DFT results

[hybrid DFT (HSE06)] monoclinic HfO2 in P21/c, Al on Hf's site next to Lu on Hf's site (remark: the host may rearrange around Al_Hf–Lu_Hf(0)): metastable (0/-) level relative to the valence band maximum = 1.34 eV, metastable (0/-) level's depth below the conduction band minimum = 4.35 eV
[r2SCAN with HSE06 band edges] F3 Ir1 in #167, v_Ir center: number of unpaired electrons in the 0 charge state = 3, number of unpaired electrons in the -1 charge state = 2, number of unpaired electrons in the -2 charge state = 1, number of unpaired electrons in the -3 charge state = 0.00
[r2SCAN with HSE06 band edges] chalcopyrite BeSnAs₂, As_Sn center: number of unpaired electrons in the +1 charge state = 0.00, number of unpaired electrons in the 0 charge state = 1, number of unpaired electrons in the -1 charge state = 0.00
[r2SCAN with HSE06 band edges] Au1 O3 Sb1 in #12, Er_Sb center, Δμ from equilibrium with the host's decomposition products (remark: further charges may be stable; The perfect crystal gains by a distortion that a defect or a carrier set off in another calculation, so it is probably unstable at 0 K, and these numbers are for the undistorted form): defect formation energy at the valence band maximum (q = -2) = 3.06 eV
[DFT (r2SCAN)] Ru6 Si5 Zn1 (011) in #71, terminated by half a plane of Zn over Ru: vertical relaxation of surface zinc (negative towards the centre of the slab) = 0.08 Å
[hybrid DFT (HSE06)] Ba2 O5 Y2 (001) in #12, terminated by half a plane of O over Ba, from the bulk band edges: IP = 3.50 eV
[r2SCAN+rVV10 with HSE06 band edges] SiSe2 in P21/c, P on Si's site, site 4e at 0.34 0.15 0.72, in the growth that favours it most: defect formation energy at the valence band maximum (q = +1) = -0.71 eV, defect formation energy at the valence band maximum (q = 0) = 0.72 eV, defect formation energy at the valence band maximum (q = -1) = 2.54 eV
[hybrid DFT (HSE06)] CuₓAg₁₋ₓInTe₂ (x = 0.9) in #122, statistically disordered mixed crystal: calculated bandgap = 1.01 eV
[hybrid DFT (HSE06)] zinc-blende ZnSe in #216, Ag interstitial migration, q=+1: energy barrier for three-dimensional migration = 0.34 eV
[DFT (r2SCAN)] LiHF2 in R-3m, (10-14) surface, ending in F over LiH, from the bulk band edges: IP = 9.92 eV
[r2SCAN+rVV10] Cd2 S1 Se1 (112̄0) in #156, terminated by Cd2 S1 Se1 over Cd2 S1 Se1, from the bulk band edges: IP = 5.99 eV
[r2SCAN with HSE06 band edges] La6 Mo1 O12 in #148, F_O center, 18f site at (0.04, 0.18, 0.89), most favorable growth conditions for the defect (remark: further charges may be stable): midgap formation energy = -0.62 eV
[r2SCAN with HSE06 band edges] B1 N3 Sr3 in #123, Nᵢ center: (+/0) level relative to the valence band maximum = 0.55 eV, (+/0) level's depth below the conduction band minimum = 0.77 eV, (0/-) level relative to the valence band maximum = 0.74 eV, (0/-) level's depth below the conduction band minimum = 0.58 eV
[r2SCAN with HSE06 band edges] Ba(ClO₃)₂·H₂O in #15, Liᵢ center, Δμ from equilibrium with the host's decomposition products (remark: further charges may be stable): midgap formation energy = 1.44 eV
[DFT (r2SCAN)] FePd₁₋ₓNiₓ (x = 0.75) in #123, statistically disordered mixed crystal: E_f = -0.09 eV atom⁻¹
[r2SCAN with HSE06 band edges] beta-Sr₂SiO₄, N_O center, 4e site (0.29, 0.0, 0.57): zero-phonon line energy E_ZPL for capture of an electron by the defect with charge 0 = 3.35 eV, lattice reorganization energy λ (e⁻ capture, initial q = 0) = 1.40 eV, ⟨ħω⟩ (e⁻ capture, initial q = 0) = 62 meV, HR factor S, lower limit (e⁻ capture, charge state 0) = 22.6, configuration-coordinate crossing-point barrier for electron capture by the 0 charge state = 0.69 eV, Eem (radiative e⁻ capture, initial charge 0) = 1.96 eV